| crystal | symmetry | case | theory | remark | result |
|---|---|---|---|---|---|
| peroxide O-O bond arising from self-trapping of holes (net charge +2) in InGaZnO4 glass cooled at 270 K ps⁻¹ | - | on atoms within a few Å of an O site at the top of the valence band, originally bonded to Zn at 1.84 Å, Ga at 1.89 Å, Zn at 1.92 Å, Fermi level at the conduction band minimum, against the perfect film | r2SCAN meta-GGA | a learned potential made the glass; not checked against measurements, and a related check on crystals missed; one site in one model; the holes would rather be in the valence band | formation energy (charge +2) 2.87 eV |
| α-quartz SiO2 | P3221 | N on O's site next to interstitial H, charge -1, spin 1/2, about C1 symmetry, nucleus: Si with 4 O at 1.59 to 1.62 Å, 3.85 Å from the atom with the most spin | r²SCAN on HSE06 geometries | this charge is never the stable one | net spin on the atom (in its Voronoi cell) 0.013 electrons |
| a-HfO2 (6.7 OH/nm²) | - | (cyclopentadienyl)tris(dimethylamido)hafnium adsorbed on a full inhibitor layer of butanoic acid (bound by nPrCOOH + OH* → C4H7O2* + H2O; 5.0 per nm²), less one molecule per cell,, 1.19 nm² supercell | r²SCAN+rVV10 | one patch of a glass that a learned potential made | shortest distance from the molecule's H to an inhibitor's H 2.07 Å; height of the precursor's Hf above the undisturbed layer's top heavy atom 0.6 Å; net Bader charge of the adsorbed molecule 0.02 e |